DFT results

Q: What does RPBE on rescaled r2SCAN geometries give for a free-standing 1.14 nm diameter [2-1-10] nanowire of TaN [P-6m2] (28 atoms per repeat, as Ta14N14) (remark: not checked against measurements)?
A: The energy per atom relative to the bulk crystal at 0 K is 0.681 eV per atom and the excess energy normalized by the nominal surface area at 0 K is 2.84 J m⁻².

Q: What does DFT (r2SCAN) give for a free-standing 3.06 nm thick (111) film of NiAl [Pm-3m] (37 atomic layers, both faces Al-terminated) (remark: not checked against measurements)?
A: The formation energy per atom relative to the bulk compound at 0 K (chemical potential of excess atoms taken from aluminum metal) is 0.078 eV per atom and the excess energy per unit nominal surface area at 0 K with metallic aluminum as the reference for surplus atoms is 1.63 J m⁻².

Q: What does RPBE on rescaled PBEsol geometries give for a suspended 0.96 nm diameter [100]-oriented nanowire of CoAl [Pm-3m, No. 221] (18-atom Al<sub>9</sub>Co<sub>9</sub> repeat unit) (remark: not checked against measurements)?
A: The energy per atom relative to the bulk crystal at 0 K is 0.710 eV per atom and the excess energy normalized by the nominal surface area at 0 K is 2.33 J m⁻².

Q: What does DFT (r2SCAN) give for an isolated 0.52 nm thick (100) slab of NbAs [I4<sub>1</sub>md, No. 109] (number of atomic layers N = 3) (remark: not checked against measurements; magnetic here, unlike the bulk, perhaps spuriously)?
A: The energy per atom relative to the bulk crystal at 0 K is 1.016 eV per atom and the excess energy normalized by the nominal surface area at 0 K is 2.39 J m⁻².

Task: estimate the RPBE on rescaled r2SCAN geometries result for a free-standing 0.38 nm thick (110) film of NiSi2 [Fm-3m] (2 atomic layers) (remark: not checked against measurements).
Answer: energy per atom relative to the bulk crystal at 0 K 0.462 eV per atom and excess energy normalized by the nominal surface area at 0 K 1.05 J m⁻²

Task: estimate the RPBE on rescaled r2SCAN geometries result for an isolated 3.08 nm thick (111) slab of Rh [Fm-3m, No. 225] (number of atomic layers N = 14) (remark: not checked against measurements).
Answer: energy per atom relative to the bulk crystal at 0 K 0.102 eV per atom and excess energy normalized by the nominal surface area at 0 K 1.78 J m⁻²

Task: estimate the DFT (r2SCAN) result for a free-standing 1.35 nm diameter [110] nanowire of CuAl2 [I4/mcm] (84 atoms per repeat, as Al56Cu28) (remark: not checked against measurements).
Answer: energy per atom relative to the bulk crystal at 0 K 0.379 eV per atom and excess energy normalized by the nominal surface area at 0 K 1.42 J m⁻²

Task: estimate the DFT (r2SCAN) result for a free-standing 1.35 nm diameter [100] nanowire of Cu [Fm-3m] (45 atoms per repeat) (remark: not checked against measurements).
Answer: energy per atom relative to the bulk crystal at 0 K 0.397 eV per atom and excess energy normalized by the nominal surface area at 0 K 1.88 J m⁻²

Q: What does RPBE on rescaled r2SCAN geometries give for a suspended 0.92 nm diameter [100]-oriented nanowire of Al<sub>3</sub>Sc [Pm-3m, No. 221] (16-atom Al<sub>12</sub>Sc<sub>4</sub> repeat unit) (remark: not checked against measurements)?
A: The energy per atom relative to the bulk crystal at 0 K is 0.697 eV per atom and the excess energy normalized by the nominal surface area at 0 K is 1.47 J m⁻².

Q: What does RPBE on rescaled r2SCAN geometries give for a free-standing 0.9 nm thick (010) film of PtSi [Pnma] (5 atomic layers) (remark: not checked against measurements)?
A: The energy per atom relative to the bulk crystal at 0 K is 0.264 eV per atom and the excess energy normalized by the nominal surface area at 0 K is 1.24 J m⁻².

Q: What does RPBE on rescaled r2SCAN geometries give for a suspended 0.46 nm diameter [110]-oriented nanowire of CoSi<sub>2</sub> [Fm-3m, No. 225] (5-atom Co<sub>2</sub>Si<sub>3</sub> repeat unit) (remark: not checked against measurements)?
A: The formation energy per atom relative to the bulk compound at 0 K (chemical potential of excess atoms taken from cobalt metal) is 1.220 eV per atom and the excess energy per unit nominal surface area at 0 K with metallic cobalt as the reference for surplus atoms is 1.75 J m⁻².

Task: estimate the PBEsol on rescaled r2SCAN geometries result for an isolated 0.84 nm thick (110) slab of RhAl [Pm-3m, No. 221] (number of atomic layers N = 4) (remark: not checked against measurements).
Answer: energy per atom relative to the bulk crystal at 0 K 0.409 eV per atom and excess energy normalized by the nominal surface area at 0 K 2.10 J m⁻²

Task: estimate the PBEsol on rescaled r2SCAN geometries result for a suspended 2.11 nm diameter [100]-oriented nanowire of Al [Fm-3m, No. 225] (88-atom repeat unit) (remark: not checked against measurements).
Answer: energy per atom relative to the bulk crystal at 0 K 0.226 eV per atom and excess energy normalized by the nominal surface area at 0 K 1.19 J m⁻²

Task: estimate the PBEsol on rescaled r2SCAN geometries result for an isolated 1.36 nm thick (110) slab of WSi<sub>2</sub> [I4/mmm, No. 139] (number of atomic layers N = 6) (remark: not checked against measurements).
Answer: energy per atom relative to the bulk crystal at 0 K 0.315 eV per atom and excess energy normalized by the nominal surface area at 0 K 2.57 J m⁻²

Task: estimate the RPBE on rescaled r2SCAN geometries result for an isolated 0.21 nm thick (110) slab of RuSi [Pm-3m, No. 221] (1-atom-thick layer) (remark: not checked against measurements).
Answer: energy per atom relative to the bulk crystal at 0 K 1.377 eV per atom and excess energy normalized by the nominal surface area at 0 K 1.80 J m⁻²

Q: What does PBEsol on rescaled r2SCAN geometries give for an isolated 0.75 nm thick (100) slab of RuAl [Pm-3m, No. 221] (5 atomic planes thick, aluminum outermost on each side) (remark: not checked against measurements)?
A: The formation energy per atom relative to the bulk compound at 0 K (chemical potential of excess atoms taken from aluminum metal) is 0.177 eV per atom and the excess energy per unit nominal surface area at 0 K with metallic aluminum as the reference for surplus atoms is 0.80 J m⁻².

Task: estimate the PBEsol on rescaled r2SCAN geometries result for a free-standing 0.46 nm diameter [100] nanowire of Ag [Fm-3m] (4 atoms per repeat) (remark: not checked against measurements).
Answer: energy per atom relative to the bulk crystal at 0 K 1.247 eV per atom and excess energy normalized by the nominal surface area at 0 K 1.37 J m⁻²

Task: estimate the DFT (r2SCAN) result for a suspended 0.45 nm diameter [110]-oriented nanowire of Ir [Fm-3m, No. 225] (3-atom repeat unit) (remark: not checked against measurements; the relaxation wasn't fully converged; magnetic here, unlike the bulk, perhaps spuriously).
Answer: energy per atom relative to the bulk crystal at 0 K 2.605 eV per atom and excess energy normalized by the nominal surface area at 0 K 3.27 J m⁻²

Q: What does r2SCAN on rescaled PBEsol geometries give for an isolated 1.39 nm thick (0001) slab of Co [P6<sub>3</sub>/mmc, No. 194] (number of atomic layers N = 7) (remark: not checked against measurements)?
A: The energy per atom relative to the bulk crystal at 0 K is 0.210 eV per atom and the excess energy normalized by the nominal surface area at 0 K is 2.21 J m⁻².

Q: What does DFT (r2SCAN) give for a free-standing 0.8 nm diameter [100] nanowire of TaAs [I41md] (10 atoms per repeat, as Ta5As5) (remark: not checked against measurements)?
A: The energy per atom relative to the bulk crystal at 0 K is 0.863 eV per atom and the excess energy normalized by the nominal surface area at 0 K is 1.59 J m⁻².

Task: estimate the RPBE on rescaled r2SCAN geometries result for a free-standing 2.41 nm thick (100) film of CoSi [P213] (44 atomic layers, both faces Co/Si-terminated and cut 0.87 Å above the next Co/Si layer) (remark: not checked against measurements).
Answer: energy per atom relative to the bulk crystal at 0 K 0.099 eV per atom and excess energy normalized by the nominal surface area at 0 K 1.76 J m⁻²

Q: What does PBEsol on rescaled r2SCAN geometries give for a suspended 1.97 nm diameter [111]-oriented nanowire of Nb [Im-3m, No. 229] (48-atom repeat unit) (remark: not checked against measurements)?
A: The energy per atom relative to the bulk crystal at 0 K is 0.548 eV per atom and the excess energy normalized by the nominal surface area at 0 K is 2.42 J m⁻².

Task: estimate the RPBE on rescaled r2SCAN geometries result for an isolated 1.76 nm thick (11-20) slab of Ru [P6<sub>3</sub>/mmc, No. 194] (number of atomic layers N = 13) (remark: not checked against measurements).
Answer: energy per atom relative to the bulk crystal at 0 K 0.305 eV per atom and excess energy normalized by the nominal surface area at 0 K 3.12 J m⁻²

Q: What does PBEsol on rescaled r2SCAN geometries give for a free-standing 0.71 nm thick (0001) film of WC [P-6m2] (5 atomic layers, both faces W-terminated) (remark: not checked against measurements)?
A: The formation energy per atom relative to the bulk compound at 0 K (chemical potential of excess atoms taken from tungsten metal) is 0.672 eV per atom and the excess energy per unit nominal surface area at 0 K with metallic tungsten as the reference for surplus atoms is 3.69 J m⁻².